{"formula": "non-crystalline InGaZnO4 formed by cooling at 270 kelvin per picosecond", "case": "O atom (bonded to 2 In, 1 Ga and 1 Zn; 3.35 Å from the defect) at an O vacancy holding one H (charge +1; as H on metal; the missing O was bonded to 2 In, 1 Ga and 1 Zn; nearest metals Ga at 1.8 Å, In at 2.2 Å, In at 2.3 Å, Zn at 2.4 Å and In at 3.6 Å)", "xc": "LAK on r2SCAN geometries", "remark": "such values missed their lab check; a learned potential made the glass", "quadrupole coupling C_Q of ¹⁷O [MHz]": 0.66}